Calculated properties

* reaction MoCp2* → Mo(Cp)* + (Cp)* on Mo(111): RPBE//rev-vdW-DF2 activation barrier from the adsorbed reactant 0.59 eV
* the reaction cyclo[C(C(CH2)2)CH(O)CHC(CH)CHCH]* → cyclo[C(C(CH2)2)CH(O)CHC(C)CHCH]* + H* on Ru(0001): rev-vdW-DF2 (remark: this method missed its lab check) activation barrier from the adsorbed reactant 0.33 eV